{"formula": "In3NAsSb", "sg": "#156", "case": "under uniaxial strain of +0.5% in the [1-100] direction", "xc": "HSE12", "calculated band gap [eV]": 0.00}
{"formula": "Zn2CdMgSe3S", "sg": "#8", "xc": "HSE", "energy of formation [eV/atom]": -0.99}
{"formula": "Al4InNAs4", "sg": "#160", "xc": "vdW-DF3-opt1", "energy of formation [eV/atom]": -0.36}
{"formula": "lead ruthenium oxide PbRu2O6", "sg": "#162", "xc": "LDA", "volume [Å³/atom]": 12.6}
{"formula": "TaHfCN", "sg": "#51", "case": "at the lattice parameters of HfZrCN", "xc": "r²SCAN", "electron-phonon coupling constant λ": 0.748, "electrons' mean free path at 300 K [nm]": 3.715}
{"formula": "Cs5AgCl4", "sg": "I4/mmm", "xc": "r²SCAN", "remark": "without LO-TO splitting", "top optical phonon [cm-1]": 135}
{"formula": "intermetallic PtLi2Cu4", "sg": "#139", "xc": "GGA-PBEsol", "density of states within about 0.2 eV of the Fermi level [states/eV per atom]": 0.270, "shear modulus (Hill average) [GPa]": 40.37, "Young's modulus (Hill average) [GPa]": 107.5, "elastic constant C11 [GPa]": 198.3, "elastic constant C12 [GPa]": 42.35, "elastic constant C13 [GPa]": 82.88}
{"formula": "GeAlSbSe", "sg": "#156", "xc": "rev-vdW-DF2", "mean electron mass [m_e]": 0.12}
{"formula": "RbNa2TeF", "sg": "P4/mmm", "xc": "GGA-PBEsol", "elastic Debye temperature [K]": 222.1}
{"formula": "intermetallic MgCuAl", "sg": "#63", "xc": "EAM (force field)", "lowest optical phonon at the zone centre (negative if imaginary) [cm⁻¹]": 69.10}
{"formula": "ordered AlP0.2Sb0.8", "sg": "#82", "case": "+2.4% equibiaxial strain in (001)", "xc": "PET-OMAD-S (machine-learned potential)", "energy relative to the unstrained cell [meV/atom]": 7.571, "mean in-plane stress, positive in tension [GPa]": 1.833}
{"formula": "cobalt molybdenum nitride CoMoN2", "sg": "#194", "xc": "optPBE-vdW", "calculated band gap [eV]": 0.00}